## α-cristobalite SiO₂(101) surface with 4.9 single silanols/nm², etch step (*O)3SiCl + HF(g) → (*O)2SiClF + *OH (HF breaking the Si-O back bond), 1.63 nm² cell
RPBE//r2SCAN+rVV10 results
remark: r2SCAN+rVV10 missed its lab check on barriers
activation barrier (from the adsorbed state): 1.68 eV
transition-state energy (relative to the separated reactants): 1.34 eV
reverse barrier: 0.07 eV